DFT results

crystal; case; functional; remark; result
a-InGaO (In:Ga = 1:5); O atom (bonded to 3 Ga at 1.86 to 2.10 Å), defect-free quenched configuration #1; LAK on r²SCAN geometries; "such values missed their lab check; a learned potential made the glass; the sign means little, as η is near 1"; quadrupole coupling C_Q of ¹⁷O 3.77 MHz
amorphous multicomponent oxide with In, Ga and Zn cations in a mole ratio of 5:1:3; "O atom (bonded to 3 In and 1 Zn; 2.73 Å from the defect) at an O vacancy holding two H (charge +2; as one H on metal and a hydroxyl; the missing O was bonded to 3 In and 1 Zn; nearest metals In at 2.1 Å, In at 2.1 Å, In at 2.6 Å, Zn at 2.7 Å and In at 3.6 Å)"; LAK on r²SCAN geometries; "such values missed their lab check; a learned potential made the glass; includes a lasting rearrangement of the glass"; quadrupole coupling C_Q of ¹⁷O 3.36 MHz
InGaZnO₄ (amorphous, low density, 4.75 g/cm³); O atom (bonded to 1 Ga and 2 Zn at 1.85 to 2.01 Å), defect-free quenched configuration #8; r²SCAN; "such values missed their lab check; a learned potential made the glass"; "quadrupole coupling C_Q of ¹⁷O 5.06 MHz; field-gradient asymmetry η 0.11"
amorphous In-Ga-Zn oxide (In:Ga:Zn = 1:2:1); "O atom (bonded to 3 In and 1 Ga; 2.59 Å from the defect) at an O vacancy holding one H (charge -1; as H on metal; the missing O was bonded to 1 In, 2 Ga and 1 Zn; nearest metals Ga at 1.8 Å, In at 2.0 Å, In at 2.2 Å, Zn at 2.5 Å and In at 3.2 Å)"; HSE06 on r²SCAN geometries; "such values missed their lab check; a learned potential made the glass; the structure isn't a minimum in HSE06; metals trap two of the electrons, and in HSE06 such forms are almost never as stable as charge +1"; quadrupole coupling C_Q of ¹⁷O 1.61 MHz
amorphous multicomponent oxide with In, Ga and Zn cations in a mole ratio of 1:3:6; "O atom (bonded to 2 Ga and 1 Zn; to 2 Ga and 2 Zn without the defect; 3.35 Å from the defect) at an O vacancy (charge +2; the missing O was bonded to 1 Ga and 2 Zn; nearest metals Ga at 1.8 Å, Zn at 2.6 Å, Zn at 3.0 Å, Zn at 3.3 Å and Zn at 3.5 Å)"; LAK on r²SCAN geometries; "such values missed their lab check; a learned potential made the glass; includes a lasting rearrangement of the glass"; quadrupole coupling C_Q of ¹⁷O 4.83 MHz
amorphous In-Ga-Zn oxide (In:Ga:Zn = 2:1:2); "O atom (bonded to 1 In, 1 Ga and 2 Zn; 3.85 Å from the defect) at interstitial H (charge -1; as a hydroxyl; nearest metals Zn at 2.4 Å, Zn at 2.4 Å, Zn at 2.6 Å, In at 2.9 Å and In at 3.0 Å)"; r²SCAN; "such values missed their lab check; a learned potential made the glass; it may ionize in a larger cell; metals trap two of the electrons, and in HSE06 such forms are almost never as stable as charge +1; includes a lasting rearrangement of the glass; the sign means little, as η is near 1"; "quadrupole coupling C_Q of ¹⁷O 1.54 MHz; field-gradient asymmetry η 0.92"
amorphous multicomponent oxide with In, Ga and Zn cations in a mole ratio of 1:1:4; "O atom (bonded to 2 In and 1 Ga; 3.54 Å from the defect) at interstitial H (charge -1; as a hydroxyl; nearest metals In at 2.4 Å, Zn at 2.5 Å, In at 2.6 Å, Zn at 2.6 Å and Ga at 3.5 Å)"; LAK on r²SCAN geometries; "such values missed their lab check; a learned potential made the glass; it may ionize in a larger cell; metals trap two of the electrons, and in HSE06 such forms are almost never as stable as charge +1"; quadrupole coupling C_Q of ¹⁷O 3.93 MHz
a-InZnO (In:Zn = 1:1); "O atom (of a hydroxyl; neighbours Zn at 1.96 Å (which has 5 O), Zn at 2.05 Å (4 O), In at 2.25 Å (5 O); H at 0.976 Å; 0.98 Å from the defect) at interstitial H (charge +1; as a hydroxyl; nearest metals Zn at 2.3 Å, Zn at 2.5 Å, In at 2.7 Å, Zn at 2.7 Å and In at 2.9 Å)"; LAK on r²SCAN geometries; "such values missed their lab check; a learned potential made the glass; includes a lasting rearrangement of the glass"; "quadrupole coupling C_Q of ¹⁷O -5.87 MHz; field-gradient asymmetry η 0.44"